Simulation summary

At the ωB97X-D3(BJ) level, the transition state of the gas-phase abstraction Ru(EtCp)2 + CH3 → Ru(cyclo[C(CH2CH2)CHCHCHCH])(EtCp) + CH4 (S = 1/2 pathway) shows a bond-breaking C···H distance of 1.32 Å, a C-H Mayer bond order (breaking bond) of 0.54, a length of the forming C–H bond of 1.37 Å and a Mayer bond order between the bond-forming C and H atoms of 0.53.
At the ωB97X-D3(BJ) level, the transition state of the gas-phase abstraction Ni(tmeda)Cl2 + H → Ni(CH3N(CH2)CH2CH2N(CH3)CH3)Cl2 + H2 (doublet path; tmeda: tetramethylethylenediamine) (remark: spin-contaminated) shows a bond-breaking C···H distance of 1.47 Å, a C-H Mayer bond order (breaking bond) of 0.35, a H–H distance of the bond being formed of 1.02 Å and a forming H···H Mayer bond order of 0.38.
According to ωB97X-D3(BJ), the reactant complex of the gas-phase abstraction Cu(iPr-amd) + Cl → Cu(CH3CH(CH2)NC(CH3)NCH(CH3)CH3) + HCl (doublet; iPr-amd: N,N'-diisopropylacetamidinate) has a r(C–H) of the scissile bond of 1.10 Å, a C–H Mayer BO (bond cleaved in the reaction) of 0.96, a separation of the chlorine and hydrogen atoms between which the reaction forms a bond of 3.51 Å and a Cl-H Mayer bond order (bond formed by the reaction) of 0.00.
At the ωB97X-D3(BJ) level, the pre-reactive complex in the gas-phase reaction of Si(OCH3)3(CH2CH2CH3) with Si(O)(OSiH3)3 to give Si(OCH3)3(CH2CH2CH2) and Si(OH)(OSiH3)3 (doublet; second reactant: a molecular model of a non-bridging oxygen, which is an Si-O radical; surface modeled: silica) shows a r(C–H) of the scissile bond of 1.10 Å, a C–H Mayer BO (bond cleaved in the reaction) of 0.97, a separation of the oxygen and hydrogen atoms between which the reaction forms a bond of 5.12 Å and an O-H Mayer bond order (bond formed by the reaction) of 0.00.
According to ωB97X-D3(BJ), gaseous CH3I⁺ (doublet, cation of: iodomethane) has a distance from the carbon centre to a ligand hydrogen atom of 1.087 Å, an interatomic distance d(C-I) of 2.114 Å, a smallest H–C–H bond angle of 111 °, a largest H–C–H bond angle of 115 °, a minimum bond angle θ(H–C–I) of 104 ° and a largest H–C–I bond angle of 107 °.
According to ωB97X-D3(BJ), the reactant complex of the gas-phase abstraction Si(CH3)3(N(CH3)2) + OH → Si(CH2)(CH3)2(N(CH3)2) + H2O (doublet state) has a r(C–H) of the scissile bond of 1.10 Å, a C–H Mayer BO (bond cleaved in the reaction) of 0.92, a separation of the oxygen and hydrogen atoms between which the reaction forms a bond of 2.60 Å and an O-H Mayer bond order (bond formed by the reaction) of 0.00.
According to ωB97X-D3(BJ), the gas-phase abstraction Ir(MeCp)(cod) + CH3 → Ir(cyclo[CH2CH2CHCHCH2CHCHCH])(MeCp) + CH4 (cod: 1,5-cyclooctadiene) has a distance between the C and H atoms of the reacting bond in the first reactant of 1.11 Å, a C-H Mayer BO (reacting bond, reactant 1) of 0.93, a Hirshfeld charge of Ir in the first reactant of 0.19 e and a Hirshfeld atomic charge of the carbon at the reaction centre in the first reactant of -0.08 e.
At the ωB97X-D3(BJ) level, the transition state of the gas-phase abstraction Ru(chd)(CO)3 + OH → Ru(cyclo[CH2CHCHCHCHCH])(CO)3 + H2O (doublet path; chd: 1,3-cyclohexadiene) shows a bond-breaking C···H distance of 1.17 Å, a C-H Mayer bond order (breaking bond) of 0.76, a length of the forming O–H bond of 1.46 Å and a Mayer bond order between the bond-forming O and H atoms of 0.28.
According to ωB97X-D3(BJ), the gas-phase abstraction Ir(EtCp)(cod) + H → Ir(cyclo[C(CH2CH2)CHCHCHCH])(cod) + H2 (cod: 1,5-cyclooctadiene) has a distance between the C and H atoms of the reacting bond in the first reactant of 1.10 Å, a C-H Mayer BO (reacting bond, reactant 1) of 0.97, a Hirshfeld charge of Ir in the first reactant of 0.19 e and a Hirshfeld atomic charge of the carbon at the reaction centre in the first reactant of -0.12 e.
At the ωB97X-D3(BJ) level, the transition state of the gas-phase abstraction Rh(Me-amd)(CO)2 + OH → Rh(CH3NC(CH2)NCH3)(CO)2 + H2O (doublet path; Me-amd: N,N'-dimethylacetamidinate) shows a bond-breaking C···H distance of 1.46 Å, a C-H Mayer bond order (breaking bond) of 0.51, a length of the forming O–H bond of 1.23 Å and a Mayer bond order between the bond-forming O and H atoms of 0.46.
According to ωB97X-D3(BJ), the transition state of the gas-phase abstraction Al(CH3CH(CH3)O)(CH3)2 + OH → Al(CH3CH(CH2)O)(CH3)2 + H2O (S = 1/2 pathway) has a bond-breaking C···H distance of 1.20 Å, a C-H Mayer bond order (breaking bond) of 0.71, a length of the forming O–H bond of 1.49 Å and a Mayer bond order between the bond-forming O and H atoms of 0.28.
At the ωB97X-D3(BJ) level, the reactant complex of the gas-phase abstraction Ir(MeCp)(chd) + H → Ir(cyclo[CH2CHCHCHCHCH])(MeCp) + H2 (doublet; chd: 1,3-cyclohexadiene) shows a r(C–H) of the scissile bond of 1.10 Å, a C–H Mayer BO (bond cleaved in the reaction) of 0.92, a hydrogen–hydrogen distance for the bond formed by the reaction of 2.15 Å and a MBO(H–H) for the bond made in the reaction of 0.00.
According to ωB97X-D3(BJ), gaseous CHBr2 (name: dibromomethyl radical) has an interatomic distance d(C-H) of 1.079 Å, a distance from the carbon centre to a ligand bromine atom of 1.844 Å, a Br–C–Br valence angle of 120 ° and an angle subtended at C by Br and H of 118 °.
At the ωB97X-D3(BJ) level, gaseous CHF2⁺ (singlet, cation of: difluoromethyl radical) shows an interatomic distance d(C-H) of 1.099 Å, a distance from the carbon centre to a ligand fluorine atom of 1.233 Å, a F–C–F valence angle of 118 ° and an angle subtended at C by F and H of 121 °.
According to ωB97X-D3(BJ), the transition state of the gas-phase abstraction Ru(cymene)(tmm) + OH → Ru(cyclo[C(CH(CH3)2)CHCHC(CH2)CHCH])(tmm) + H2O (doublet path; cymene: p-cymene, tmm: trimethylenemethane) has a bond-breaking C···H distance of 1.41 Å, a C-H Mayer bond order (breaking bond) of 0.52, a length of the forming O–H bond of 1.24 Å and a Mayer bond order between the bond-forming O and H atoms of 0.44.
According to ωB97X-D3(BJ), the transition state for the abstraction channel leading to Zn(C2H4)(C2H5) + H2O in the gas-phase reaction of Zn(C2H5)2 with OH (S = 1/2 pathway) has a bond-breaking C···H distance of 1.37 Å, a C-H Mayer bond order (breaking bond) of 0.57, a length of the forming O–H bond of 1.26 Å and a Mayer bond order between the bond-forming O and H atoms of 0.40.